orthorhombic IrSi [Pnma, No. 62], Sb atom occupying a Si lattice site (Sb_Si), chemical potentials bounded by the elemental phases or spontaneous vacancy formation, competing compounds not considered by r²SCAN (remark: not checked against measurements) => solution energy of Sb under Ir-rich conditions, relative to bulk Sb -0.03 eV, solution energy of Sb under Si-rich conditions, relative to bulk Sb 1.43 eV
Ti2AlC [P63/mmc], Mg on Ti's site by RPBE on r2SCAN geometries (remark: not checked against measurements) => defect formation energy of dissolved Mg, chemical potentials fixed by bulk Mg and bulk Ti 2.43 eV
tetragonal MoSi2 [I4/mmm, No. 139], interstitial Sb atom (Sb_i) by PBEsol on r2SCAN geometries (remark: not checked against measurements; may not be converged with the cell's size; it pushes an atom of Si off its site) => E_sol(Sb) vs. bulk Sb 7.36 eV
tetragonal Ti2N [P42/mnm, No. 136], Cd atom occupying a N lattice site (Cd_N), chemical potentials bounded by the elemental phases or spontaneous vacancy formation, competing compounds not considered by RPBE on r2SCAN geometries (remark: not checked against measurements) => solution energy of Cd under Ti-rich conditions, relative to bulk Cd 5.41 eV, solution energy of Cd under N-rich conditions, relative to bulk Cd 8.96 eV
gallium interstitial in amorphous HfO2, q = +2 e, Fermi level in mid-gap, arithmetic mean over the global-minimum sites of the cells by DD-PBE0 on r2SCAN geometries (remark: not checked against measurements; a learned potential made the glass; charge or spin leaves the guest in some cells) => solution energy relative to an isolated Ga atom -2.32 eV
ZrSi2 [Cmcm], interstitial Pt by PBEsol on r2SCAN geometries (remark: not checked against measurements) => E_sol(Pt) vs. bulk Pt -0.45 eV
cubic RuSi [Pm-3m, No. 221], Os atom occupying a Si lattice site (Os_Si) by PBEsol on r2SCAN geometries (remark: not checked against measurements; may not be converged with the cell's size) => defect formation energy of dissolved Os, chemical potentials fixed by bulk Os and bulk Si 4.26 eV
an extra Mn atom in amorphous HfO2, charge +4, Fermi level at mid-gap, mean over cells' lowest sites by r2SCAN+rVV10 on r2SCAN geometries (remark: not checked against measurements; a learned potential made the glass; the glass settled further in some cells) => solution energy with bulk manganese as the reference state 1.26 eV, solution energy relative to an isolated Mn atom -2.19 eV
hexagonal ZrB2 [P6/mmm, No. 191], C bound to the B vacancy, 3-fold B-coordinated C, relative to the defect-free host, chemical potentials of diamond and pure B by r²SCAN (remark: not checked against measurements) => E_sol (no ZPE) 1.79 eV
CoSi2 [Fm-3m], Os on Si's site by optB86b-vdW on r2SCAN geometries (remark: not checked against measurements) => defect formation energy of dissolved Os, chemical potentials fixed by bulk Os and bulk Si 1.03 eV
tetragonal Ta4N5 [I4/m, No. 87], Na atom occupying a Ta lattice site (Na_Ta), chemical potentials bounded by the elemental phases or spontaneous vacancy formation, competing compounds not considered by optB86b-vdW on r2SCAN geometries (remark: not checked against measurements) => solution energy of Na under Ta-rich conditions, relative to bulk Na 2.01 eV, solution energy of Na under N-rich conditions, relative to bulk Na -0.55 eV
cubic AlOs [Pm-3m, No. 221], Y atom occupying an Os lattice site (Y_Os) by RPBE on r2SCAN geometries (remark: not checked against measurements) => defect formation energy of dissolved Y, chemical potentials fixed by bulk Y and bulk Os 1.35 eV